With DFT (PBEsol), we obtain for Al1 Cu2 Mg1 [#225] (wavelength: 250, thickness: 10) a minimum ħω_p over polarizations of 7.74 eV, an intermediate principal plasma energy normalized to the largest of 1, a reflectance at 250 nm of 60 %, a −Re(ε)/Im(ε) at a wavelength of 250 nm of 1.08, a lightness L* of 88 and a red–green coordinate a* of -3.
With r2SCAN+rVV10, we obtain for RbBr3 [C2/m] a magnetic moment of 0.00 μB per atom.
Calculations on In1 Sc3 [#225] with DFT (PBE) yield a magnetic moment of 0.35 μB per atom. In experiments on In1 Sc3 (hexagonal, P63/mmc), the saturation moment per atom is 0.045 μB.
Calculations on Al4 Ni1 Y1 [#63] with DFT (r2SCAN) yield a r2SCAN resistivity of a square wire of width 8 nm at 300 K of 23.3 uOhm cm.
With Boltzmann equation in PET-MAD, on a structure that the potential relaxed and DFT didn't, we obtain for K1 O2 Rh1 [#166] (temperature: 300, grain: 20) a wave-like tunneling fraction of κL at 300 K from the Boltzmann transport equation with a machine learning potential of 0.0 %, a 4-phonon scattering normalised by total scattering for heat-transporting modes at 300 K (phonon Boltzmann equation, MLFF) of 18 %, a thermal-conductivity-weighted median phonon mean free path at 300 K from the BTE with a machine-learning interatomic potential of 64.5 nm and an average lattice thermal conductivity at 300 K for a grain size of 20 nm (BTE, machine-learning potential) of 11.12 W/mK.
Calculations on SrBiO2Br [Cmcm] with hybrid DFT (HSE06) yield a magnetic moment of 0.00 μB per atom.
Calculations on B1 Be1 Hf1 [#47] with r2SCAN+rVV10 yield a magnetic moment of 0.00 μB per atom.
With r2SCAN+rVV10, we obtain for Cs2RbYCl6 [Fm-3m] a magnetic moment of 0.00 μB per atom.
With DFT (r2SCAN), we obtain for Cs2AgYCl6 [Fm-3m] an optical permittivity ε_opt of 3.03.
With DFT (PBEsol), we obtain for LaNbO4 [I41/amd] a magnetic moment of 0.00 μB per atom.
With r2SCAN, from the Fermi surface, we obtain for In1 La2 Pt2 [#127] an average plasma frequency of 3.76 eV.
With DFT (r2SCAN), we obtain for Fe1 P1 Ta1 [#216] a magnetic moment of 0.00 μB per atom.
Calculations on Ni2 Sb1 Te2 [#194] with r2SCAN+rVV10 yield a largest plasma energy ħω_p along any direction of 4.07 eV and a ħω_p,max − ħω_p,min of 1.41 eV.
Calculations on F1 N2 Si1 Ti1 [#160] with r2SCAN+rVV10 yield an energy width ΔE of the transparent range above the lowest plasmon resonance of 1.59 eV, an energy width of the hyperbolic regime of 1.08 eV, a chroma of 15, a lightness L* of 36, a red–green coordinate a* of -1 and a b* color value (+ yellow, − blue) of -15.
With r2SCAN+rVV10, we obtain for Au1 Ba1 Si1 [#194] a volume per atom of 26.8 A^3/atom.
With PBEsol, quasi-harmonic to first order, we obtain for Ge2 Os1 Th2 [#12] an orientationally averaged linear TEC α at T = 300 K (GGA-PBEsol) of 10.7 ppm/K, a linear thermal expansivity α averaged from 300 K to 1000 K using the PBEsol functional of 11.1 ppm/K and a PBEsol Grüneisen parameter γ at 300 K of 1.83.